First-principles data

Formula	Symmetry	System	Functional	E$_{vac}$ − E$_{VBM}$ [eV]
(100) Li$_{2}$MnTeO$_{6}$ surface	C2	9.5 Å film	r2SCAN	6.8